Simulation summary

* two-atom system of uncharged P and Ru in free space, lowest electronic state found, head-on collision, by centre-of-mass energy: scalar-relativistic MP2 (remark: not checked against measurements) closest-approach distance at 1 eV 1.571 Å, closest-approach distance at 3 eV 1.519 Å, closest-approach distance at 10 eV 1.400 Å, closest-approach distance at 30 eV 1.228 Å, closest-approach distance at 100 eV 0.999 Å, closest-approach distance at 300 eV 0.775 Å